Crystal, Space group, Method, Remark, Calculated band gap [eV], expt.
alpha-tungsten, -, GGA-PBE, -, 0.00, "band gap = 0 eV (a metal, no gap)"
TmNaF₄, I4₁/amd, HSE, 4f levels left out, 9.42, -
NaAlF₄ (sodium tetrafluoroaluminate), Cmcm, r²SCAN, -, 7.81, -
ZnCuCsS₂, I4̄m2, HSE, -, 2.69, -
ZnTiF₆ (zinc hexafluorotitanate), R3̄, r2SCAN+rVV10, -, 4.55, -
WIn₆O₁₂, R3̄, DD-r2SCANH with spin-orbit coupling, -, 4.45, -
RhRuLa₂Ge₂, P4̄m2, r²SCAN, -, 0.00, -
Sn₂Sc₄C, I4/mmm, GGA-PBEsol, -, 0.00, -
AgLi₃O₂, Ibam, DD-r2SCANH with spin-orbit coupling, -, 3.64, -
ZnMg₄O₅, I4/m, evGW0, -, 6.62, -
Ca₂Ba₃Si₂N₆, C2/c, r²SCAN, -, 1.98, -
w-aluminum nitride, -, HSE, -, 5.63, band gap = 6.1 eV